{"formula": "monoclinic CrPt4", "sg": "#12", "case": "substitutional zinc on the platinum site (Zn_Pt) (site 1 of 2), 1 in 24", "xc": "PBEsol", "substitution energy [eV]": -0.8}
{"formula": "triclinic MgAu8Al2", "sg": "#2", "case": "substitutional mercury on the aluminum site (Hg_Al), 1 in 6", "xc": "PBEsol", "substitution energy [eV]": 1.3}
{"formula": "tetragonal Ta8V", "sg": "#139", "case": "substitutional hafnium on the tantalum site (Hf_Ta) (14-fold site), 1 in 24", "xc": "r²SCAN", "substitution energy [eV]": 0.3}
{"formula": "Ba3SrAs", "sg": "R-3m", "case": "Rb substituting for Ba, 1 in 21", "xc": "PET-MAD-S 1.6 (machine-learned potential)", "substitution energy [eV]": 0.9}